Compound & Case & Theory & Remark & O 1s core-level binding energy shift relative to the O average in the defect-free film [eV] \\
\hline
amorphous ternary oxide containing indium and zinc in a mole ratio of 1 to 2 & O atom (neighbours Zn at 2.05 Å (which has 4 O), In at 2.09 Å (4 O), In at 2.11 Å (5 O); 2.55 Å from the defect) at an O vacancy holding two H (charge 0; as two H on metals; the missing O was bonded to 2 In and 1 Zn; nearest metals Zn at 1.8 Å, In at 1.9 Å, In at 2.4 Å, In at 3.1 Å and Zn at 3.6 Å) & LAK ΔSCF on r2SCAN geometries & not checked against measurements; a learned potential made the glass & 0.39 \\